Zr4Ta2C5 (010) surface (space group C2/m, No. 12), 9.7 Å thick film
functional: LDA
N(E) within ~0.2 eV of E_F: 0.578 states/eV per atom

Hf4AuC2S (space group P-6m2, No. 187), B substitutional on C, site fraction 1/8
functional: PBEsol
substitutional energy: 0.81 eV

ferrous pseudobrookite (FeTi2O5), (001)-oriented surface, 15.0 Å thick film
functional: r2SCAN
ionisation energy: 3.76 eV

Cd2ZnS2Te (space group Cm, No. 8)
functional: LDA
remark: doubtful
hole effective mass m_h* harmonically averaged over directions: 0.140 m_0